{"compound": "trigonal KNiInF6", "space_group": "P-31c, No. 163", "method": "r²SCAN+U", "hole mass (in the ab plane) [m_e]": 41}
{"compound": "orthorhombic MgZn2CrN4", "space_group": "Pmn21, No. 31", "method": "DFT-r2SCAN", "hole mass (along b) [m_e]": 0.92, "hole mass (along a) [m_e]": 1.2, "hole mass (along c) [m_e]": 2.1}